Simulation summary

rev-vdW-DF2 run on reaction Hf(MeCp)2(NH)* + H* → Hf(MeCp)(NH)* + MeCpH* on Hf/N-terminated HfN(100), MeCpH: 1-methylcyclopentadiene (remark: this method puts whole depositions too far uphill; an adsorbate's ring lies on the surface, and has nearly left its metal) finished: reaction energy (each species adsorbed separately) = 0.51 eV
optB88-vdW//rev-vdW-DF2 run on decomposition of adsorbed WO(C₆H₆) to adsorbed WO and adsorbed C₆H₆ on the W(110) surface (remark: this method puts whole depositions too far uphill; an adsorbate's ring lies on the surface, and has nearly left its metal) finished: reaction energy (each species adsorbed separately) = 0.49 eV
rev-vdW-DF2 run on reaction Ta((CH3)3CN)(HN(CH3)2)(NH2)* → Ta((CH3)3CN)(NH2)* + HN(CH3)2* on N-terminated ε-TaN(10-11) (remark: this method puts whole depositions too far uphill) finished: reaction energy (each species adsorbed separately) = -0.43 eV
RPBE//rev-vdW-DF2 run on the reaction Al(CH3)ClI* → Al(CH3)I* + Cl* on Al/Cu-terminated η2-CuAl(001) (axes b < c < a) (remark: this method puts whole depositions too far uphill) finished: reaction energy (each species adsorbed separately) = 0.18 eV
optB88-vdW//rev-vdW-DF2 run on SiH₄(ads) → SiH₃(ads) + H(ads) on Me-amd-precovered (3.1 nm⁻²) Ru(0001), 1.59 nm² cell, Me-amd: N,N'-dimethylacetamidinate (remark: not checked against measurements; an adsorbed state may be short-lived; it may split as it lands) finished: reaction energy (each species adsorbed separately) = -0.77 eV
rev-vdW-DF2 run on AlH(CH₃)₂* → AlH(CH₃)* + CH₃* on Al-terminated Al₃Ta(110) with 17.2 preadsorbed Al atoms/nm², slab area 1.4 × 10⁻¹⁴ cm² per cell (remark: this method puts whole depositions too far uphill; the surface itself rearranges) finished: reaction energy (each species adsorbed separately) = 0.19 eV
RPBE//rev-vdW-DF2 run on RuCl(CO)₂* → Ru(CO)₂* + Cl* on Al/Ru-terminated RuAl(110) (remark: this method puts whole depositions too far uphill) finished: reaction energy (each species adsorbed separately) = 0.08 eV
r2SCAN+rVV10//rev-vdW-DF2 run on reaction Ti(N(CH3)2)3(Cp)* + H* → Ti(N(CH3)2)2(Cp)* + HN(CH3)2* on Si/Ti-terminated C54-TiSi2(131) (axes a < b < c) (remark: this method puts whole depositions too far uphill; an adsorbate's ring lies on the surface, and has nearly left its metal) finished: reaction energy (each species adsorbed separately) = -2.67 eV
rev-vdW-DF2 run on reaction Me-amd* → CH3CNCH3* + CH3N* on Al-terminated NiAl(100), Me-amd: N,N'-dimethylacetamidinate (remark: not checked against measurements) finished: reaction energy (each species adsorbed separately) = -0.27 eV
PBE0-D3(BJ) on r2SCAN+rVV10 geometries run on glassy Si₄O₅N₂, reaction Si-N + HCl → Si-Cl + H-N of one molecule with one Si-N bond, arithmetic mean across 3 typical bonds (remark: the same calculation in r2SCAN+rVV10 missed its lab check on reaction energies; a learned potential made the glass; many such bonds gave no path; at some sites the attacked bond doesn't fully break) finished: reaction energy (from the free gas and the empty glass, negative if favourable) = 0.83 eV
optB88-vdW//rev-vdW-DF2 run on dissociation step *SiH₃SiHSiH₂ → *SiH₃SiH + *SiH₂ on the (110) facet of CoSi₂ terminated by both Co and Si (remark: not checked against measurements) finished: reaction energy (each species adsorbed separately) = -0.50 eV
RPBE//rev-vdW-DF2 run on the reaction CH3* → CH2* + H* on Al/Sc-terminated Al3Sc(111) precovered with 8.6 CH3 per nm², 1.16 nm² cell (remark: not checked against measurements) finished: reaction energy (each species adsorbed separately) = -0.24 eV